Computed values

| Formula | System | Method | Remark | Result |
|---|---|---|---|---|
| amorphous In-Zn mixed oxide with a molar In-to-Zn ratio of 5:1 | Zn atom (bonded to 4 O; to 5 O without the defect; 3.13 Å from the defect) at an O vacancy (charge 0; the missing O was bonded to 4 In; nearest metals In at 1.9 Å, In at 2.3 Å, In at 2.5 Å, In at 2.7 Å and Zn at 3.1 Å) | r²SCAN | not checked against measurements; a learned potential made the glass; it may ionize in a larger cell; with the core hole its sign may differ | initial-state Zn 1s binding-energy shift (relative to its element's mean in the defect-free film) 0.19 eV; initial-state Zn 1s binding-energy shift (relative to the same atom without the defect) -0.05 eV |
| amorphous In-Ga-Zn-O (In:Ga:Zn = 1:3:2) | Zn atom (bonded to 5 O; 3.82 Å from the defect) at an O vacancy holding one H (charge -1; as H on metal; the missing O was bonded to 2 Ga and 1 Zn; nearest metals Ga at 1.5 Å, Ga at 1.6 Å, Zn at 2.0 Å, Ga at 3.5 Å and Zn at 3.5 Å) | r²SCAN | not checked against measurements; a learned potential made the glass; metals trap two of the electrons, and in HSE06 such forms are almost never as stable as charge +1; without the cell's charged background, about 0.2 eV higher per unit of positive charge; with the core hole its sign may differ | initial-state Zn 1s binding-energy shift (relative to its element's mean in the defect-free film) -0.35 eV; initial-state Zn 1s binding-energy shift (relative to the same atom without the defect) -0.04 eV |
| amorphous In-Zn oxide (In:Zn = 1:3) | Zn atom (bonded to 5 O; 2.45 Å from the defect) at two interstitial H from a split H2 (charge 0; as one H on metal and a hydroxyl; the metals nearest to either H are Zn at 1.6 Å, Zn at 1.7 Å, Zn at 2.5 Å, Zn at 2.5 Å and In at 2.7 Å) | r²SCAN | not checked against measurements; a learned potential made the glass; includes a lasting rearrangement of the glass; with the core hole its sign may differ | initial-state Zn 1s binding-energy shift (relative to its element's mean in the defect-free film) -0.46 eV; initial-state Zn 1s binding-energy shift (relative to the same atom without the defect) 0.03 eV |
| amorphous In-Ga-Zn-O (In:Ga:Zn = 1:3:6) | Zn atom (bonded to 4 O; 3.64 Å from the defect) at interstitial H (charge -1; as H on metal; nearest metals Zn at 1.7 Å, Ga at 1.9 Å, Zn at 2.1 Å, Ga at 2.4 Å and Zn at 2.9 Å) | r²SCAN | not checked against measurements; a learned potential made the glass; usually not the lowest form at this charge; without the cell's charged background, about 0.2 eV higher per unit of positive charge; with the core hole its sign may differ | initial-state Zn 1s binding-energy shift (relative to its element's mean in the defect-free film) -0.02 eV; initial-state Zn 1s binding-energy shift (relative to the same atom without the defect) 0.20 eV |
| amorphous In-Ga-Zn-O (In:Ga:Zn = 2:1:2) | Zn atom (bonded to 4 O; 3.78 Å from the defect) at interstitial H (charge -1; as H on metal; nearest metals Zn at 1.6 Å, Ga at 2.9 Å, In at 3.0 Å, Zn at 3.0 Å and In at 3.5 Å) | r²SCAN | not checked against measurements; a learned potential made the glass; usually not the lowest form at this charge; without the cell's charged background, about 0.2 eV higher per unit of positive charge; with the core hole its sign may differ | initial-state Zn 1s binding-energy shift (relative to its element's mean in the defect-free film) -0.15 eV; initial-state Zn 1s binding-energy shift (relative to the same atom without the defect) -0.12 eV |
| amorphous Ga-Zn mixed oxide with a molar Ga-to-Zn ratio of 1:5 | Zn atom (bonded to 3 O; to 5 O without the defect; 3.60 Å from the defect) at an O vacancy holding one H (charge +1; as H on metal; the missing O was bonded to 2 Ga and 1 Zn; nearest metals Ga at 1.7 Å, Zn at 2.0 Å, Ga at 2.9 Å, Zn at 3.1 Å and Ga at 3.4 Å) | r²SCAN | not checked against measurements; a learned potential made the glass; without the cell's charged background, about 0.2 eV higher per unit of positive charge; with the core hole its sign may differ | initial-state Zn 1s binding-energy shift (relative to its element's mean in the defect-free film) 0.99 eV; initial-state Zn 1s binding-energy shift (relative to the same atom without the defect) 0.71 eV |
| amorphous Ga-Zn mixed oxide with a molar Ga-to-Zn ratio of 1:2 | Zn atom (bonded to 3 O and 1 H; to 4 O without the defect; 1.82 Å from the defect) at an O vacancy holding one H (charge +1; as H on metal; the missing O was bonded to 2 Ga and 1 Zn; nearest metals Zn at 1.9 Å, Ga at 2.0 Å, Ga at 2.4 Å, Zn at 3.2 Å and Ga at 3.3 Å) | r²SCAN | not checked against measurements; a learned potential made the glass; without the cell's charged background, about 0.2 eV higher per unit of positive charge; with the core hole its sign may differ | initial-state Zn 1s binding-energy shift (relative to its element's mean in the defect-free film) 0.95 eV; initial-state Zn 1s binding-energy shift (relative to the same atom without the defect) 0.60 eV |
| amorphous InGaZnO4 (cooled at 270 K/ps) | Zn atom (bonded to 4 O; 3.82 Å from the defect) at two interstitial H from a split H2 (charge 0; as one H on metal and a hydroxyl; the metals nearest to either H are Zn at 1.7 Å, In at 2.1 Å, Zn at 2.5 Å, Zn at 2.5 Å and In at 2.7 Å) | r²SCAN | not checked against measurements; a learned potential made the glass; with the core hole its sign may differ | initial-state Zn 1s binding-energy shift (relative to its element's mean in the defect-free film) 0.04 eV; initial-state Zn 1s binding-energy shift (relative to the same atom without the defect) 0.02 eV |
| amorphous In-Ga-Zn-O (In:Ga:Zn = 1:4:1) | Zn atom (bonded to 3 O and 1 H; to 4 O without the defect; 1.80 Å from the defect) at interstitial H (charge -1; as H on metal; nearest metals Ga at 1.6 Å, Zn at 1.8 Å, Ga at 2.8 Å, Ga at 2.9 Å and Ga at 3.0 Å) | r²SCAN | not checked against measurements; a learned potential made the glass; usually not the lowest form at this charge; without the cell's charged background, about 0.2 eV higher per unit of positive charge; with the core hole its sign may differ | initial-state Zn 1s binding-energy shift (relative to its element's mean in the defect-free film) -0.24 eV; initial-state Zn 1s binding-energy shift (relative to the same atom without the defect) 0.14 eV |
| amorphous In-Ga-Zn-O (In:Ga:Zn = 2:1:3) | Zn atom (bonded to 4 O; 2.61 Å from the defect) (the lower in shift of 2 such) at an O vacancy holding two H (charge +2; as one H on metal and a hydroxyl; the missing O was bonded to 3 In and 1 Zn; nearest metals In at 2.0 Å, Zn at 2.3 Å, In at 2.4 Å, In at 2.8 Å and Zn at 2.8 Å) | r²SCAN | not checked against measurements; a learned potential made the glass; without the cell's charged background, about 0.2 eV higher per unit of positive charge; with the core hole its sign may differ | initial-state Zn 1s binding-energy shift (relative to its element's mean in the defect-free film) -0.01 eV; initial-state Zn 1s binding-energy shift (relative to the same atom without the defect) -0.20 eV |
| amorphous In-Zn mixed oxide with a molar In-to-Zn ratio of 1:5 | Zn atom (bonded to 4 O; 3.45 Å from the defect) at an O vacancy (charge +2; the missing O was bonded to 4 Zn; nearest metals Zn at 1.9 Å, Zn at 1.9 Å, Zn at 2.1 Å, Zn at 2.3 Å and Zn at 3.4 Å) | r²SCAN | not checked against measurements; a learned potential made the glass; includes a lasting rearrangement of the glass; without the cell's charged background, about 0.2 eV higher per unit of positive charge; with the core hole its sign may differ | initial-state Zn 1s binding-energy shift (relative to its element's mean in the defect-free film) -0.04 eV; initial-state Zn 1s binding-energy shift (relative to the same atom without the defect) -0.09 eV |
| amorphous In-Zn mixed oxide with a molar In-to-Zn ratio of 1:2 | Zn atom (bonded to 4 O; 2.50 Å from the defect) at interstitial H (charge -1; as a hydroxyl; nearest metals Zn at 2.5 Å, Zn at 2.5 Å, In at 2.7 Å, In at 2.9 Å and Zn at 3.0 Å) | r²SCAN | not checked against measurements; a learned potential made the glass; it may ionize in a larger cell; metals trap two of the electrons, and in HSE06 such forms are almost never as stable as charge +1; includes a lasting rearrangement of the glass; without the cell's charged background, about 0.2 eV higher per unit of positive charge; with the core hole its sign may differ | initial-state Zn 1s binding-energy shift (relative to its element's mean in the defect-free film) -0.16 eV; initial-state Zn 1s binding-energy shift (relative to the same atom without the defect) 0.07 eV |
| amorphous Ga-Zn mixed oxide with a molar Ga-to-Zn ratio of 1:1 | Zn atom (bonded to 4 O; to 3 O without the defect; 3.19 Å from the defect) at an O vacancy (charge +2; the missing O was bonded to 2 Ga and 1 Zn; nearest metals Zn at 1.8 Å, Ga at 2.0 Å, Ga at 2.4 Å, Ga at 3.0 Å and Zn at 3.2 Å) | r²SCAN | not checked against measurements; a learned potential made the glass; without the cell's charged background, about 0.2 eV higher per unit of positive charge; with the core hole its sign may differ | initial-state Zn 1s binding-energy shift (relative to its element's mean in the defect-free film) 0.52 eV; initial-state Zn 1s binding-energy shift (relative to the same atom without the defect) -0.11 eV |
| amorphous In-Ga-Zn-O (In:Ga:Zn = 2:3:1) | Zn atom (neighbours O at 1.88, 1.92, 1.96 and 2.13 Å; nearest metal In at 3.03 Å), defect-free quenched configuration #4 | r²SCAN | not checked against measurements; a learned potential made the glass | initial-state Zn 1s binding-energy shift (relative to its element's mean in the defect-free film) 0.13 eV |
| amorphous In-Ga-Zn-O (In:Ga:Zn = 5:1:6) | Zn atom (bonded to 4 O; 2.21 Å from the defect) at an O vacancy holding two H (charge 0; as two H on metals; the missing O was bonded to 4 Zn; nearest metals Zn at 1.9 Å, Zn at 1.9 Å, Zn at 1.9 Å, Zn at 2.2 Å and Ga at 3.5 Å) | r²SCAN | not checked against measurements; a learned potential made the glass; with the core hole its sign may differ | initial-state Zn 1s binding-energy shift (relative to its element's mean in the defect-free film) 0.22 eV; initial-state Zn 1s binding-energy shift (relative to the same atom without the defect) 0.53 eV |
| amorphous Ga-Zn mixed oxide with a molar Ga-to-Zn ratio of 2:1 | Zn atom (bonded to 4 O; 3.15 Å from the defect) at an O vacancy (charge 0; the missing O was bonded to 2 Ga and 1 Zn; nearest metals Ga at 1.5 Å, Ga at 1.6 Å, Zn at 2.4 Å, Zn at 3.1 Å and Ga at 3.2 Å) | r²SCAN | not checked against measurements; a learned potential made the glass; with the core hole its sign may differ | initial-state Zn 1s binding-energy shift (relative to its element's mean in the defect-free film) 0.10 eV; initial-state Zn 1s binding-energy shift (relative to the same atom without the defect) -0.03 eV |
| amorphous In-Ga-Zn-O (In:Ga:Zn = 1:1:4) | Zn atom (bonded to 4 O; 3.20 Å from the defect) at interstitial H (charge +1; as a hydroxyl; nearest metals Zn at 2.3 Å, Ga at 2.6 Å, Ga at 2.7 Å, In at 2.9 Å and Zn at 2.9 Å) | r²SCAN | not checked against measurements; a learned potential made the glass; without the cell's charged background, about 0.2 eV higher per unit of positive charge; with the core hole its sign may differ | initial-state Zn 1s binding-energy shift (relative to its element's mean in the defect-free film) 0.45 eV; initial-state Zn 1s binding-energy shift (relative to the same atom without the defect) 0.07 eV |
| amorphous In-Ga-Zn-O (In:Ga:Zn = 3:1:1) | Zn atom (neighbours O at 1.89, 1.94, 1.96 and 2.06 Å; nearest metal In at 2.97 Å; 2.29 Å from the defect) at interstitial H (charge +1; as a hydroxyl; nearest metals Zn at 2.3 Å, Zn at 2.5 Å, In at 2.6 Å, In at 2.8 Å and In at 2.8 Å) | r²SCAN | not checked against measurements; a learned potential made the glass; includes a lasting rearrangement of the glass; without the cell's charged background, about 0.2 eV higher per unit of positive charge; with the core hole its sign may differ | initial-state Zn 1s binding-energy shift (relative to its element's mean in the defect-free film) 0.24 eV; initial-state Zn 1s binding-energy shift (relative to the same atom without the defect) -0.58 eV |
| amorphous In-Ga-Zn-O (In:Ga:Zn = 5:1:3) | Zn atom (bonded to 4 O; 3.31 Å from the defect) at an O vacancy holding two H (charge +2; as one H on metal and a hydroxyl; the missing O was bonded to 2 In and 2 Zn; nearest metals In at 1.9 Å, Zn at 2.1 Å, Zn at 2.2 Å, In at 2.6 Å and Zn at 3.7 Å) | r²SCAN | not checked against measurements; a learned potential made the glass; without the cell's charged background, about 0.2 eV higher per unit of positive charge; with the core hole its sign may differ | initial-state Zn 1s binding-energy shift (relative to its element's mean in the defect-free film) 0.19 eV; initial-state Zn 1s binding-energy shift (relative to the same atom without the defect) 0.00 eV |
| amorphous In-Ga-Zn-O (In:Ga:Zn = 1:2:1) | Zn atom (bonded to 4 O; to 6 O without the defect; 2.67 Å from the defect) at an O vacancy holding two H (charge +2; as one H on metal and a hydroxyl; the missing O was bonded to 2 Ga and 1 Zn; nearest metals Ga at 1.6 Å, Zn at 2.7 Å, Ga at 2.8 Å, Ga at 2.8 Å and Ga at 3.1 Å) | r²SCAN | not checked against measurements; a learned potential made the glass; without the cell's charged background, about 0.2 eV higher per unit of positive charge; with the core hole its sign may differ | initial-state Zn 1s binding-energy shift (relative to its element's mean in the defect-free film) 0.15 eV; initial-state Zn 1s binding-energy shift (relative to the same atom without the defect) 0.14 eV |
| amorphous In-Ga-Zn-O (In:Ga:Zn = 1:1:2) | Zn atom (bonded to 3 O; 3.62 Å from the defect) at an O vacancy holding one H (charge +1; as H on metal; the missing O was bonded to 2 Ga and 1 Zn; nearest metals Ga at 1.7 Å, Zn at 2.1 Å, Ga at 2.4 Å, Zn at 3.5 Å and Zn at 3.6 Å) | r²SCAN | not checked against measurements; a learned potential made the glass; without the cell's charged background, about 0.2 eV higher per unit of positive charge; with the core hole its sign may differ | initial-state Zn 1s binding-energy shift (relative to its element's mean in the defect-free film) 0.61 eV; initial-state Zn 1s binding-energy shift (relative to the same atom without the defect) 0.05 eV |
| amorphous In-Ga-Zn-O (In:Ga:Zn = 4:2:3) | Zn atom (bonded to 3 O; to 4 O without the defect; 3.77 Å from the defect) at an O vacancy with one H 2.7 Å away (charge -1; as H on metal; the missing O was bonded to 1 In, 1 Ga and 1 Zn; the metals nearest to the vacant site are Zn at 1.8 Å, In at 1.8 Å, In at 2.8 Å, In at 2.9 Å and Ga at 3.1 Å) | r²SCAN | not checked against measurements; a learned potential made the glass; metals trap two of the electrons, and in HSE06 such forms are almost never as stable as charge +1; without the cell's charged background, about 0.2 eV higher per unit of positive charge; with the core hole its sign may differ | initial-state Zn 1s binding-energy shift (relative to its element's mean in the defect-free film) 0.71 eV; initial-state Zn 1s binding-energy shift (relative to the same atom without the defect) 0.36 eV |
| amorphous In-Zn mixed oxide with a molar In-to-Zn ratio of 2:1 | Zn atom (with a share of the trapped electrons; neighbours O at 1.94, 1.94 and 2.29 Å; nearest metal In at 2.72 Å; 2.82 Å from the defect) at an O vacancy holding one H (charge -1; as H on metal; the missing O was bonded to 4 In; nearest metals In at 1.7 Å, In at 2.4 Å, In at 2.5 Å, In at 2.5 Å and Zn at 2.8 Å) | r²SCAN | not checked against measurements; a learned potential made the glass; it may ionize in a larger cell; metals trap two of the electrons, and in HSE06 such forms are almost never as stable as charge +1; includes a lasting rearrangement of the glass; without the cell's charged background, about 0.2 eV higher per unit of positive charge; with the core hole its sign may differ | initial-state Zn 1s binding-energy shift (relative to its element's mean in the defect-free film) 1.10 eV; initial-state Zn 1s binding-energy shift (relative to the same atom without the defect) 1.07 eV |
| amorphous In-Zn mixed oxide with a molar In-to-Zn ratio of 1:1 | Zn atom (bonded to 4 O; 3.09 Å from the defect) at an O vacancy holding one H (charge -1; as H on metal; the missing O was bonded to 1 In and 2 Zn; nearest metals Zn at 1.7 Å, In at 1.9 Å, Zn at 2.0 Å, Zn at 3.1 Å and Zn at 3.4 Å) | r²SCAN | not checked against measurements; a learned potential made the glass; it may ionize in a larger cell; metals trap two of the electrons, and in HSE06 such forms are almost never as stable as charge +1; without the cell's charged background, about 0.2 eV higher per unit of positive charge; with the core hole its sign may differ | initial-state Zn 1s binding-energy shift (relative to its element's mean in the defect-free film) 0.05 eV; initial-state Zn 1s binding-energy shift (relative to the same atom without the defect) 0.02 eV |